Computed values

Crystal & Symmetry & Case & Method & Result \\
\hline
PdCuAl2 & P4/mmm & - & PET-OMAD-S (machine-learned potential) & lowest zone-center optical phonon frequency (negative if imaginary) 82.43 cm-1 \\
Ta2W3Zr & P2/m & in the TiTa2W3 lattice & r²SCAN & ρ(300 K) 16 μΩ cm \\
Cu4Ru & I4/mmm & - & GGA-PBEsol & V/N 12 Å³/atom \\
F7HMgSrZn2 & Amm2 & - & r²SCAN & electron effective mass m* 0.74 m₀ \\